First-principles data

1. InGaSSe2 (space group No. 9): r²SCAN (remark: without LO-TO splitting) top zone-centre optical mode 372 1/cm
2. CsLiH4N2 (space group No. 6): HSE12 calculated E_g 4.07 eV
3. MgIn2GeN4 (space group No. 121): PET-MAD-S 1.6+D3(BJ) (machine-learned potential) shear modulus (VRH average) 72.23 GPa, Hill-averaged Young's modulus 186.4 GPa, elastic modulus C11 208.4 GPa, elastic modulus C12 112.7 GPa, elastic modulus C13 124.9 GPa, elastic modulus C33 191.3 GPa
4. MgCdSSe (space group No. 156), at 3 GPa: r²SCAN volumetric change -4.832 %
5. B1 ScN, +1.5% biaxial strain in the (110) plane: r²SCAN calculated minimum direct band gap 1.211 eV; vs measured: unstrained ScN (rock-salt, Fm-3m): smallest direct gap = 2.1 eV
6. Ba5SrTe2Se4 (space group No. 12): HSE06 atomic volume 37.8 A^3/atom
7. Nb2W2C3 (space group No. 160): PBEsol (remark: without LO-TO splitting) top zone-centre optical mode 694 1/cm
8. Ta3W2Mo (space group Cmm2): LDA density of states within about 0.2 eV of the Fermi energy 0.659 states/eV per atom
9. stannite-type Cu2CdSnTe4, +1.5% uniaxial strain along [100]: PBEsol minimum optical phonon frequency ω_min at the Γ point (imaginary modes negative) 41.61 1/cm
10. In5PSb4 (space group R3m): PBEsol ΔE_f -0.07 eV per atom
11. Ag2Cu3Al2 (space group No. 12): r²SCAN (remark: without LO-TO splitting) top zone-centre optical mode 273 1/cm
12. SrMg2As2 (space group No. 139): PBEsol (remark: doubtful) static dielectric constant ε_0 33.9
13. HfPb2GeO8 (space group No. 35): PET-OMAD-S (machine-learned potential) (remark: without LO-TO splitting) top zone-centre optical mode 723 1/cm
14. MgHgZnSe3 (space group No. 156), -2% biaxial strain in the (11-20) plane: PBEsol strain energy per atom 5.218 meV/atom, average of the two in-plane principal stresses (tension taken as positive) -1.605 GPa
15. Ru3Ir (space group No. 187): PBEsol ΔE_f -0.03 eV per atom
16. Pb2SSe (space group I-42d): LDA atomic volume 35.1 A^3/atom
17. ZrAgGa2 (space group No. 123), +1.5% biaxial strain in the (001) plane: r²SCAN atomic volume 17.8 A^3/atom
18. ZrCrAu8 (space group P4/m): PBEsol (remark: without LO-TO splitting) top zone-centre optical mode 187 1/cm
19. Be2TeO (space group Cmmm): TM ΔE_f -1.12 eV per atom
20. Ta2MoVC4 (space group No. 25): r²SCAN atomic volume 10.7 A^3/atom
21. Sn3Ge3Se2S2Te2 (space group Cm): PBEsol (remark: doubtful: the cells may differ in a second way, such as a distortion that only some of them made, so their differences needn't come from the stated change) lattice parameter along the a axis 18.06 angstrom, β (conventional cell) 103.7 degrees
22. MgZn4SSe4 (space group R3m): PET-OMat-S (machine-learned potential) ΔE_f -0.82 eV per atom
23. PtPdSn4 (space group P4/mmm): PBEsol density of states within about 0.2 eV of the Fermi energy 0.361 states/eV per atom
24. BaAu3B2 (space group P6/mmm): PET-MAD-S 1.6 (machine-learned potential) minimum optical phonon frequency ω_min at the Γ point (imaginary modes negative) 13.93 1/cm